Calculated properties

| Crystal | Space group | Case | Functional | Result |
|---|---|---|---|---|
| Mg₃Cd₂HgS₆ (magnesium cadmium mercury sulfide) | No. 156 | - | PET-MAD-S 1.6 (machine-learned potential) | lowest Γ-point phonon frequency excluding acoustic modes (imaginary reported as negative) 25.12 1/cm; average lattice thermal conductivity at room temperature 5.021 W/m·K; κL (⊥ c, 300 K) 6.807 W/m·K; κL,c(300 K) 1.451 W/m·K; mean phonon thermal conductivity κph at room temperature, excluding phonon-isotope scattering 5.217 W/m·K |
| Cs₂NaInH₆ (cesium sodium indium hydride) | No. 225 | pressurized to 3 GPa | PBEsol+D3(BJ)-ATM | lowest Γ-point phonon frequency excluding acoustic modes (imaginary reported as negative) 91.74 1/cm; one-third of the trace of the high-frequency dielectric tensor 4.466; static refractive index n(0) averaged over directions 2.113; optical birefringence (extraordinary minus ordinary) 0.000 |
| InSb-IV | Cmcm | -1.2% uniaxial strain along [001] | DFT (PBEsol) | lowest Γ-point phonon frequency excluding acoustic modes (imaginary reported as negative) 17.63 1/cm |
| gamma-TaNO | - | (100) in-plane biaxial strain of -2.4% | DFT (PBEsol) | lowest Γ-point phonon frequency excluding acoustic modes (imaginary reported as negative) 72.58 1/cm; one-third of the trace of the high-frequency dielectric tensor 7.457; static refractive index n(0) averaged over directions 2.731 |
| SrAgO₂ (strontium silver oxide) | No. 12 | - | DFT (PBEsol) | lowest Γ-point phonon frequency excluding acoustic modes (imaginary reported as negative) 64.04 1/cm |
| YCd₂SbO₆ | No. 146 | in the YCd₂AsO₆ lattice | DFT (PBEsol) | lowest Γ-point phonon frequency excluding acoustic modes (imaginary reported as negative) 91.00 1/cm; one-third of the trace of the high-frequency dielectric tensor 4.527; static refractive index n(0) averaged over directions 2.128; optical birefringence (extraordinary minus ordinary) -0.064 |
| intermetallic Ti₃Pt₄ | No. 139 | ε_[100] = -0.8%, uniaxial | MEAM (force field) | lowest Γ-point phonon frequency excluding acoustic modes (imaginary reported as negative) 83.23 1/cm |
| InAlPSb | No. 160 | - | DFT (PBEsol) | lowest Γ-point phonon frequency excluding acoustic modes (imaginary reported as negative) 30.29 1/cm |
| Pb₂S₃ (lead sulfide) | No. 12 | - | DFT-LDA | lowest Γ-point phonon frequency excluding acoustic modes (imaginary reported as negative) 37.84 1/cm |
| Pd3Hg | I4/mmm | on the lattice of Pd3In | HSE06 hybrid DFT | lowest Γ-point phonon frequency excluding acoustic modes (imaginary reported as negative) 120.0 1/cm |
| intermetallic PdPt₅Ag₂ | No. 71 | - | PET-OMat-S (machine-learned potential) | lowest Γ-point phonon frequency excluding acoustic modes (imaginary reported as negative) 70.18 1/cm |
| CdZn₃Se₂Te₂ | No. 6 | - | Stillinger-Weber (force field) | lowest Γ-point phonon frequency excluding acoustic modes (imaginary reported as negative) 67.52 1/cm |